With ωB97X-D3(BJ), we obtain for the gas-phase ligand exchange Hf(N(CH3)2)4 + AlI3 → Hf(N(CH3)2)3I + Al(N(CH3)2)I2 a Hf–N interatomic distance for the bond that reacts in the first reactant of 2.05 Å, a Mayer bond order of the reacting Hf-N bond in the first reactant of 1.04, a Hirshfeld stockholder charge of the first reactant's hafnium atom of 0.70 e, a r(Al-I) for the reacting bond of reactant 2 of 2.43 Å, a Mayer bond order in reactant 2 of the Al–I bond involved in the reaction of 1.29 and a Hirshfeld charge on Al in the second reactant of 0.35 e.
With ωB97X-D3(BJ), we obtain for the gas-phase ligand-exchange reaction Hf(N(CH3)2)4 + SiCl4 → Hf(N(CH3)2)3Cl + SiCl3N(CH3)2 a Hf–N interatomic distance for the bond that reacts in the first reactant of 2.05 Å, a Mayer bond order of the reacting Hf-N bond in the first reactant of 1.04, a Hirshfeld stockholder charge of the first reactant's hafnium atom of 0.70 e, a r(Si-Cl) for the reacting bond of reactant 2 of 2.02 Å, a Mayer bond order in reactant 2 of the Si–Cl bond involved in the reaction of 1.25 and a Hirshfeld charge on Si in the second reactant of 0.34 e.